## hexagonal zirconium monoxide (ZrO) (No. 189), in the TiO lattice
PBEsol results
phonon contribution to the basal-plane electrical resistivity at 300 K: 10.25 uOhm cm
c-axis electron-phonon resistivity at 300 K: 12.01 uOhm cm
λe-ph: 0.067
electronic mean free path ℓ at 300 K: 61.74 nm

## orthorhombic AgAuCuVTe4 (No. 16)
r2SCAN results
remark: doubtful
electron effective mass: 1.56 m_0

## tetragonal TaRhIr2 (No. 123), in the TaRhNi2 lattice
LDA (VWN) results
calculated energy gap: 0.00 eV

## tetragonal ordered Ga0.6Al0.4Bi (No. 119)
PBEsol results
density of states N(E) averaged over approximately EF ± 0.2 eV: 0.074 states/eV per atom

## tetragonal Mg2AgPtSb2 (No. 115)
PBEsol results
density of states N(E) averaged over approximately EF ± 0.4 eV: 0.246 states/eV per atom
VRH shear modulus G: 36.28 GPa
modulus of elasticity (Hill average): 94.80 GPa
maximum zone-centre phonon frequency ω_max of the modelled cell: 254.0 cm⁻¹
alloy formation enthalpy from the F-43m parent compounds MgPtSb and MgAgSb: -11.06 meV atom⁻¹
ν (Hill average): 0.306

## hexagonal CaLu3 (No. 187)
PBEsol results
remark: doubtful
phonon contribution to the basal-plane electrical resistivity at 300 K: 138.0 uOhm cm
c-axis electron-phonon resistivity at 300 K: 207.7 uOhm cm
λe-ph: 0.767
electronic mean free path ℓ at 300 K: 1.544 nm

## rhombohedral cesium hexafluoroosmate(V) (CsOsF6) (No. 148), uniaxially strained by -3% along [1-100]
HSE06 results
lowest q = 0 optical phonon frequency ν_opt (minus sign if imaginary): 38.40 cm⁻¹

## monoclinic Ag2PbCl4 (No. 12)
r2SCAN results
lowest q = 0 optical phonon frequency ν_opt (minus sign if imaginary): 23.80 cm⁻¹
mean electronic dielectric constant ε∞: 3.848
orientationally averaged refractive index in the long-wavelength limit: 1.962